{"formula": "PrTeCl", "sg": "P4/nmm", "case": "at 600 K", "xc": "r2SCAN+rVV10", "median phonon mean free path for heat conduction [nm]": 6.5, "median group velocity v_g of the heat carriers [km s⁻¹]": 2.2, "median τ_ph (heat carriers) [ps]": 3.3}
{"formula": "Pt2Mo-type VNi2", "case": "T = 600 K", "xc": "r2SCAN meta-GGA", "median phonon mean free path for heat conduction [nm]": 8.8, "median group velocity v_g of the heat carriers [km s⁻¹]": 2.8, "median τ_ph (heat carriers) [ps]": 3.2}
{"formula": "B2 Ca2 Mg1 O6", "sg": "C2/m", "case": "T = 600 K", "xc": "r2SCAN meta-GGA", "median phonon mean free path for heat conduction [nm]": 1.9, "median group velocity v_g of the heat carriers [km s⁻¹]": 3.9, "median τ_ph (heat carriers) [ps]": 0.48}
{"formula": "CaTiSiO5 (calcium titanium silicate)", "sg": "C2/c", "case": "T = 300 K", "xc": "r2SCAN meta-GGA", "median phonon mean free path for heat conduction [nm]": 3.9, "median group velocity v_g of the heat carriers [km s⁻¹]": 3.5, "median τ_ph (heat carriers) [ps]": 1.3}
{"formula": "NiHf2S4", "sg": "Cm", "case": "at 300 K", "xc": "r2SCAN meta-GGA", "median phonon mean free path for heat conduction [nm]": 110, "median group velocity v_g of the heat carriers [km s⁻¹]": 2.5, "median τ_ph (heat carriers) [ps]": 35}
{"formula": "BaSrCa2Te4", "sg": "P2/m", "case": "at 600 K", "xc": "r2SCAN+rVV10", "median phonon mean free path for heat conduction [nm]": 17, "median group velocity v_g of the heat carriers [km s⁻¹]": 1.8, "median τ_ph (heat carriers) [ps]": 8.3}
{"formula": "Ho2Cu(SO4)2(TeO3)2", "sg": "P-1", "case": "at 300 K", "xc": "r2SCAN meta-GGA", "median phonon mean free path for heat conduction [nm]": 21, "median group velocity v_g of the heat carriers [km s⁻¹]": 2.3, "median τ_ph (heat carriers) [ps]": 7.7}
{"formula": "ErMoO4Cl", "sg": "C2/m", "case": "at 300 K", "xc": "r2SCAN meta-GGA", "median phonon mean free path for heat conduction [nm]": 11, "median group velocity v_g of the heat carriers [km s⁻¹]": 2.6, "median τ_ph (heat carriers) [ps]": 3.5}
{"formula": "NiMnTi2O6", "sg": "R3", "case": "at 600 K", "xc": "r2SCAN+U", "median phonon mean free path for heat conduction [nm]": 23, "median group velocity v_g of the heat carriers [km s⁻¹]": 3.9, "median τ_ph (heat carriers) [ps]": 4.6}
{"formula": "Ga2 S2 Se1", "sg": "Imm2", "case": "T = 300 K", "xc": "r2SCAN meta-GGA", "median phonon mean free path for heat conduction [nm]": 47, "median group velocity v_g of the heat carriers [km s⁻¹]": 2.2, "median τ_ph (heat carriers) [ps]": 22}
{"formula": "Na1 P2", "sg": "C2/m", "case": "T = 600 K", "xc": "r2SCAN meta-GGA", "median phonon mean free path for heat conduction [nm]": 2.6, "median group velocity v_g of the heat carriers [km s⁻¹]": 2.7, "median τ_ph (heat carriers) [ps]": 0.98}
{"formula": "tetragonal lead tellurite", "case": "T = 300 K", "xc": "r2SCAN meta-GGA", "median phonon mean free path for heat conduction [nm]": 8.4, "median group velocity v_g of the heat carriers [km s⁻¹]": 1.5, "median τ_ph (heat carriers) [ps]": 5.0}
{"formula": "Cs1 Er1 S2", "sg": "R-3m", "case": "T = 600 K", "xc": "r2SCAN+rVV10", "median phonon mean free path for heat conduction [nm]": 13, "median group velocity v_g of the heat carriers [km s⁻¹]": 2.0, "median τ_ph (heat carriers) [ps]": 5.6}
{"formula": "Bi1 K1 P2 Se6", "sg": "P21", "case": "T = 300 K", "xc": "r2SCAN+rVV10", "median phonon mean free path for heat conduction [nm]": 19, "median group velocity v_g of the heat carriers [km s⁻¹]": 1.4, "median τ_ph (heat carriers) [ps]": 10}
{"formula": "NbO2 (niobium dioxide)", "sg": "I41/a", "case": "T = 300 K", "xc": "r2SCAN meta-GGA", "median phonon mean free path for heat conduction [nm]": 44, "median group velocity v_g of the heat carriers [km s⁻¹]": 3.6, "median τ_ph (heat carriers) [ps]": 9.3}
{"formula": "Br3 Ir1 Te6", "sg": "R-3c", "case": "T = 300 K", "xc": "r2SCAN+rVV10", "median phonon mean free path for heat conduction [nm]": 13, "median group velocity v_g of the heat carriers [km s⁻¹]": 1.4, "median τ_ph (heat carriers) [ps]": 7.9}